First-principles data

Crystal, Symmetry, Case, Theory, Remark, Result
Cu(100) (clean surface), -, "ordered monolayer of the carboxylic acid C8H8O2 (R-COOH → RCOO* + ½ H2, R = benzyl), 4.51 molecules/nm², 2 per cell", rev-vdW-DF2, not checked against measurements, monolayer formation energy per molecule from the uncoated substrate and the vapor (negative values favorable) -1.32 eV; monolayer formation energy per unit area from the uncoated surface and the gas (negative if favourable) -6.0 eV/nm²; bare-substrate work function 4.81 eV
MoC, P-6m2, "Mg migration by the vacancy mechanism, on Mo's site, paired with a vacancy of Mo", PBEsol on r2SCAN geometries, the same calculation in r2SCAN missed its lab check, extrinsic diffusion activation energy (fixed vacancy concentration) 2.48 eV